DFT results

Within DFT (r2SCAN), trigonal NaNb2O4F2 (P3221) is found to have a formation enthalpy of -2.94 eV atom⁻¹.
orthorhombic RuWO4 (P21212) (gap: G0W0, wavelength: 365, period: 100, width: 30, height: 150) was studied in Meep, on r²SCAN+U with the gap of G0W0 from r²SCAN, where its wire-grid extinction ratio (ER) at λ = 365 nm equals 24.5 dB and its wire-grid transmission for the passed polarisation at 365 nm equals 66 %.
VReS4 (Pnma) was studied in hybrid DFT (HSE06), where its calculated electronic band gap equals 1.27 eV.
monoclinic Ag2Ga2TeS3 (C2) was studied in derived from AMSET without the carriers' screening of phonons (r²SCAN's bands fitted to HSE06's, with spin-orbit coupling), and from the phonons' Boltzmann equation (r²SCAN), where its maximum p-type thermoelectric figure of merit at 600 K (κ_L scaled from 300 K) equals 0.58.